compound  case  functional  remark  zero-point correction to the activation energy of permeation (from F2 gas) [eV]
an extra F atom in amorphous Ta50Si20N30  mean over cells  DFT (r2SCAN)  not checked against measurements; a learned potential made the glass  0.01